[r2SCAN meta-GGA] NiCu2Sn4 in C2/m: plasma frequency = 6.08 eV, rms Fermi velocity = 8.99 ×10⁵ m/s, resistivity times mean free path = 12.5 ×10⁻¹⁶ Ω m², lowest plasma frequency = 5.62 eV, highest plasma frequency = 6.45 eV, resistivity times mean free path along best axis = 11.6 ×10⁻¹⁶ Ω m²
[r2SCAN meta-GGA] Dy2Pd2In in P4/mbm: plasma frequency = 3.76 eV, rms Fermi velocity = 4.92 ×10⁵ m/s, resistivity times mean free path = 18.9 ×10⁻¹⁶ Ω m², lowest plasma frequency = 3.38 eV, highest plasma frequency = 4.43 eV, resistivity times mean free path along best axis = 14.9 ×10⁻¹⁶ Ω m²